DFT results

AM05 predicts that MgLaScZrO (Pmmm) (remark: doubtful: it includes the strain energy of another functional's geometry) has a ΔH_mix relative to MgSc2ZrO (P4/mmm) and MgLa2ZrO (P4/mmm) of 68.61 meV atom⁻¹.